Computed values

Compound  Space group  System  Functional  Remark  Result
aqueous-phase rupture of the Si–O linkage by the HF2⁻ ion in a silylated oxide or low-permittivity film modeled as the cluster Si(CH2Cl)(CH3)2-OSiH3  -  extra explicit waters: 3, etchant: 1 M, mechanism: associative  ωB97M-V/C-PCM//B3LYP-D4  this method missed its lab check; the change with temperature is unreliable  log10 of the Eyring rate per bond in s⁻¹ (80 °C, 1 mol/L of etchant) -0.6
amorphous indium gallium zinc oxide with an atomic ratio of In:Ga:Zn = 2:1:2  -  O atom (bonded to 3 In and 1 Zn; 2.97 Å from the defect) at interstitial H (charge +1; as a hydroxyl; nearest metals Zn at 2.4 Å, Zn at 2.4 Å, In at 2.5 Å, In at 2.6 Å and Ga at 2.7 Å)  LAK on r2SCAN geometries  such values missed their lab check; a learned potential made the glass; the sign means little, as η is near 1  quadrupole coupling C_Q of ¹⁷O -1.52 MHz
α-Al2O3  R-3c  Ca on Al's site next to interstitial H, charge -1, spin 1/2, about C1 symmetry, nucleus: O with 4 Al at 1.86 to 1.98 Å and 1 H at 2.06 Å, 2.06 Å from the atom with the most spin, the higher in isotropic coupling's size of 2 such  DFT-HSE06  this charge is never the stable one  principal ¹⁷O hyperfine value (smallest in size) -28.2 MHz; principal ¹⁷O hyperfine value (middle in size) -28.3 MHz; principal ¹⁷O hyperfine value (largest in size) -54.4 MHz; core-polarization part of the isotropic ¹⁷O hyperfine coupling 6.38 MHz
Tm-substituted polar orthorhombic ZrO2 with Tm on 6.25% of cation sites and 1.56% of the O sites vacant to compensate it  -  fully relaxed (zero stress), one Zr30Tm2O63 SQS realization, single ferroelectric domain, Voigt axes 1 ∥ long lattice vector and 3 ∥ P counted from fluorite  DFT-HSE06  not checked against measurements  piezoelectric constant d33 -1.3 pm/V; piezoelectric constant d31 -3.2 pm/V; piezoelectric constant d32 -2.7 pm/V; piezoelectric constant d15 -3.4 pm/V; piezoelectric constant d24 7.6 pm/V; piezoelectric constant d33,f of a clamped film (along c) -3.02 pm/V
interstitial H near the interfaces of the Si(001)/SiO2/ZrO2 stack  -  2.1 Å deep in amorphous SiO2, measured from interface 2, its first interface with ZrO2, bonded to 1 O when charged +1, to 1 Zr when charged -1  DFT-HSE06  one site in one model; this method missed its lab check  isotropic H-1 hyperfine coupling of the atom with the most spin (charge state 0) 1457.4 MHz
adsorbate-free TiN(100)  -  ordered monolayer of the phosphonic acid C11H23O3P (R-PO(OH)2 → RPO3H* + ½ H2, R = undec-10-enyl), coverage 3.2 molecules nm⁻², 2 per surface cell  rev-vdW-DF2  this kind of calculation missed its lab check  monolayer thickness (from the uncoated surface's top atom to the molecules', not counting H) 11.5 Å
free-standing (112) slab of tetragonal (P42/nmc) HfO2 with 7 cation layers  -  clean slab, indexed to a 3.6 × 3.6 × 5.2 Å bulk cell  r2SCAN+rVV10  not checked against measurements  surface stress along the cell's 5.04 Å edge (positive if tensile) -3.55 N/m; surface stress perpendicular to the cell's 5.04 Å edge (positive if tensile) 2.92 N/m; magnitude of the shear surface stress along the cell's 5.04 Å edge 0.03 N/m
amorphous SiO2 with 4.1 OH per nm²  -  band of the O-H stretch of OH bonded to Hf (one mode per cell) at the reacting site after the step (O)2HfCl2* + H2O → (O)2HfCl(OH)* + HCl (earlier: HfCl4 binds at O-H and loses Cl as HCl, then the grafted group loses Cl as HCl to another O-H), 1.5 nm² cell  HSE06-D3(BJ)  such values missed their lab check in r2SCAN+rVV10; one small patch, and a learned potential made the glass; the product may have lower forms  harmonic wavenumber 3936 cm-1
clean (010) surface of β-Ga2O3  -  surface Ga atom (bonded to 3 O, and to O of the adsorbate; 0.1 Å below the adsorbate-free surface's top heavy atom; Ga-O 1.76 to 1.87 Å, Ga-adsorbate O 1.94 Å) beside reacted HCOOH (split into CHO2 (on Ga) and H (on O)), surface coverage 0.73 nm⁻²  r2SCAN on r2SCAN+rVV10 geometries  the surface is metastable, as it has a lower form; other products may be lower  Bader charge of Ga (ground state) 1.90 e; Bader charge of Ga (with the core hole, counting its charge) 2.30 e
a-InGaZnO4 at a low density of 5.24 g/cm³  -  Ga atom (bonded to 4 O; to 5 O without the defect; 2.60 Å from the defect) at an O vacancy with one H 3.1 Å away (charge -1; as H on metal; the missing O was bonded to 1 In, 2 Ga and 1 Zn; the metals nearest to the vacant site are Zn at 1.6 Å, In at 2.0 Å, Ga at 2.3 Å, In at 3.2 Å and Ga at 3.4 Å)  DFT-r2SCAN  such values missed their lab check; a learned potential made the glass; it may ionize in a larger cell; metals trap two of the electrons, and in HSE06 such forms are almost never as stable as charge +1; the sign means little, as η is near 1  quadrupole coupling C_Q of ⁷¹Ga -20.7 MHz; field-gradient asymmetry η 0.90
anatase TiO2  I41/amd  Ni-on-Ti substitution, charge +1, spin 1/2, about Cs symmetry, nucleus: Ti with 6 O at 1.87 to 2.39 Å, 2.39 Å from the atom with the most spin  DD-PBE0 on HSE06 geometries  a lower, rearranged state exists  net spin on the atom (in its Voronoi cell) -0.007 electrons
MgO  Fm-3m  Sc on Mg's site next to a vacancy of O, in its lowest form at each charge  DFT-r2SCAN  the pair may not be bound; not checked against measurements  relaxation volume (charge +2, Fermi level at the valence band top) 8.7 Å³; relaxation volume (charge +2, Fermi level at the conduction band bottom) 28.3 Å³
HfZrO4  Pc  N-on-O substitution, O position, neighbour shell 2 Hf + 1 Zr averaging 2.11 Å, spin moment 1 μB at q = +2, 0 μB at q = +1, metastable at q = +2  DFT-r2SCAN  such values missed their lab check  relaxation energy (charge +2, from the geometry of charge +1) 1.16 eV; Huang Rhys factor (charge +2, from the geometry of charge +1) 30; effective phonon energy (charge +2, along the +2/+1 configuration coordinate) 33 meV; relaxation energy (charge +1, from the geometry of charge +2) 1.30 eV; Huang Rhys factor (charge +1, from the geometry of charge +2) 33; effective phonon energy (charge +1, along the +2/+1 configuration coordinate) 34 meV
Hf-substituted anatase TiO2 (I41/amd) ([Hf] = 1.8×10²¹ cm⁻³, 6.25% of Ti sites)  -  periodic charge-neutral doping, pristine r2SCAN lattice constants, SOC not included  DFT-r2SCAN  not checked against measurements  shift of the valence band edge on doping (aligned at the host's cores) -0.021 eV; spectral weight kept by the valence band edge 99 %; share of the valence band edge on Hf 0.4 %; shift of the conduction band edge on doping (aligned at the host's cores) 0.032 eV; spectral weight kept by the conduction band edge 92 %; share of the conduction band edge on Hf 0.6 %
clean Co(0001)  -  band of the Mo-Cl stretch of Cl bonded to Co and Mo (mixed with the symmetric Co-O stretch of O bonded to two Co and Mo; 2 modes per cell) at the reacting site after the step MoO2Cl2 → MoOCl2* + O*, cell covering 0.8 square nanometres  r2SCAN+rVV10  such values missed their lab check in r2SCAN+rVV10; the product may have lower forms  harmonic wavenumber of the band's lowest mode 311 cm-1; harmonic wavenumber of the band's highest mode 333 cm-1
quartz-type GeO2  -  F-vacancy pair (F_O–V_O), charge 0, spin 1/2, about C1 symmetry, nucleus: Ge with 3 O at 1.78 to 1.79 Å, with the most spin  r2SCAN on HSE06 geometries  this charge is never the stable one; the isotropic part lacks core polarization  isotropic ⁷³Ge hyperfine coupling a -531 MHz; axial ⁷³Ge hyperfine coupling b (A∥ = a + 2b) -11.5 MHz
V_As–H complex near the interface of Al2O3 with As-terminated GaAs(001)  -  d = 0.7 Å into GaAs, interface 1: upper As-term. GaAs(001)/Al2O3  HISS  one site in one model; a metastable level in HSE06; the glass itself may hold the carrier; its depth differs with its charge; the same calculation in HSE06 missed its lab check  transition level above valence band of GaAs (+2/+1) 0.83 eV
clean Ru(0001)  -  loss peak (mostly the symmetric stretch of H bonded to Ru and Si) in the infrared difference spectrum (after less before, reacting groups only, field normal to the surface, 20 cm-1 line width) of the step SiH2Cl* → SiH2* + Cl* (earlier: SiH2Cl2 dissociates at its bond to Cl), cell covering 1.0 square nanometres  r2SCAN+rVV10  not checked against measurements; two H had left the Si atom beforehand, which the equation doesn't show; the product may have lower forms  infrared intensity lost (per cell, as that of one line of the same height) 15 km/mol
dissociation of adsorbed CH3CH2OH into adsorbed CH3CH2O and H on CH2CHCH2-precovered Mo(110) (2.7 CH2CHCH2 per nm²)  -  1.12 nm² of surface per periodic cell  harmonic transition-state theory on RPBE//rev-vdW-DF2  any barrier to entering the layer is left out  log10 of the reaction probability per collision from the gas (300 °C, if the layer doesn't block it) -7.7
clean (0001) surface of β-Si3N4  -  C atom (bonded to 3 C) of intact adsorbed Ru(EtCp)2, surface coverage 0.67 nm⁻²  r2SCAN ΔSCF on r2SCAN+rVV10 geometries  not checked against measurements; the surface is metastable, as it has a lower form; partly dissociated, with a bond stretched by over 18%; less sure, as electrons probably drifted into a level that the hole pulls down  core-level C 1s binding-energy shift (relative to C bonded to 3 C and Ru in gaseous Ru(EtCp)2) 0.20 eV; final-state (screening) part of the C 1s shift (relative to C bonded to 3 C and Ru in gaseous Ru(EtCp)2) -1.79 eV
WC  P-6m2  P bound to the C vacancy, P neighboring 6 W and 8 C, vacancy creation included, reference states: P2(g) for added P, elemental carbon for removed C  DFT-r2SCAN  not checked against measurements  solution energy (without zero-point energy) 0.17 eV; solution energy (with zero-point energy) 0.24 eV
ligand-transfer intermediate in the gas-phase reaction IrCl(CO)3 + Si2H6 → IrH(CO)3 + SiH3SiH2Cl  -  singlet state, reacting bonds present: old Ir–Cl and new Ir–H only  PW6B95-D3(BJ)//ωB97X-D3(BJ)  not checked against measurements  enthalpy at 298 K relative to the separated reactants -48.1 kJ/mol
AlI3 on Al3Ta(110) with Al termination and an Ta precoverage of 17.9 per nm²  -  1.4 nm² of surface per periodic cell  rev-vdW-DF2  an adsorbed state may be short-lived; it may split as it lands  shortest bond from adsorbate Al to surface Ta 2.76 Å; shortest bond from adsorbate I to surface Ta 2.88 Å; longest Al-I bond length within the adsorbate 2.80 Å
a single Cr adatom on Si(111), with one F on each top Si atom  -  -  DFT-PBEsol  the same calculation in r2SCAN+rVV10 missed its lab check on barriers; an idealized termination  hopping diffusion barrier in the easiest direction 0.103 eV
reaction Ir(MeCp)(chd)* + O* → Ir(cyclo[CH2CHCHCHCHCH])(MeCp)* + OH* on Ir(100)  -  chd: 1,3-cyclohexadiene  optB88-vdW//rev-vdW-DF2  the same calculation in rev-vdW-DF2 missed its lab check; an adsorbate's ring lies on the surface, and has nearly left its metal; DFT didn't follow the whole path  activation barrier from the separately adsorbed reactants 0.74 eV
amorphous ternary oxide containing indium and zinc in a mole ratio of 1 to 2  -  O atom (bonded to 2 In and 2 Zn; 3.84 Å from the defect) at interstitial H (charge +1; as a hydroxyl; nearest metals In at 2.5 Å, In at 2.5 Å, In at 2.6 Å, In at 2.7 Å and In at 3.5 Å)  HSE06 on r2SCAN geometries  such values missed their lab check; a learned potential made the glass; includes a lasting rearrangement of the glass  quadrupole coupling C_Q of ¹⁷O 2.31 MHz
amorphous indium gallium zinc oxide with an atomic ratio of In:Ga:Zn = 1:2:1  -  O atom (bonded to 2 In and 1 Ga at 1.83 to 2.18 Å), undefected host, quenched structure no. 5  HSE06 on r2SCAN geometries  such values missed their lab check; a learned potential made the glass  quadrupole coupling C_Q of ¹⁷O 4.80 MHz
monoclinic ZrO2  P21/c  Fe-on-Zr substitution, charge -2, spin 2, about C1 symmetry, nucleus: O with 2 Zr at 1.96 to 2.07 Å and 1 Fe at 2.09 Å, 2.09 Å from the atom with the most spin  DFT-HSE06  -  net p spin on the atom (in its PAW sphere) 0.025 electrons
Ruddlesden-Popper Sr5Ti4O13 with 2 Ba for Sr in 2 formula units  -  lowest arrangement found, stress-free, space group Cm, the ideal Ruddlesden-Popper cell's axes a ≤ b  r2SCAN+rVV10  this method missed its lab check; functionals disagree on whether it's polar; the cell is polar, so this may be a frozen ferroelectric's response  soft-mode frequency along a 52 cm-1; soft-mode frequency along b 52 cm-1; soft-mode frequency along c 176 cm-1; soft-mode share of the ionic permittivity along a 0.29; soft-mode share of the ionic permittivity along b 0.29; soft-mode share of the ionic permittivity along c 0.18
SnS-type monolayer SnSiS2 with Si and S in the upper half and Sn and S in the lower half  -  high-symmetry nonpolar form, at the FE lattice parameters  DFT (LDA)  not checked against measurements; the gap closes away from the polar form, so it's sensitive to the k-mesh  energy relative to the polar form 336.80 meV per 4-atom cell
diamond-cubic Ge  -  In-vacancy complex (In_Ge–V_Ge), measured cell parameters, q = 0, total spin 1/2, roughly C2h  DD-PBE0 on HSE06 geometries  probably depends on the cell's size; sensitive to the k-mesh  net spin on all the Ge atoms 0.99 electrons; net spin on all the In atoms 0.01 electrons
hexagonal La2O3  P-3m1  Sr on La's site next to Y on La's site, charge 0, spin 1/2, about C1 symmetry  DFT-HSE06  a lower, rearranged state exists  net spin on all the La atoms 0.00 electrons; net spin on all the O atoms 1.02 electrons; net spin on all the Sr atoms -0.01 electrons; net spin on all the Y atoms -0.01 electrons